Calculated properties

[DFT-PBEsol] KTe [Pbam, no. 55], fixed RbTe cell: lowest optical phonon at the zone centre (negative if imaginary) = 17.80 cm⁻¹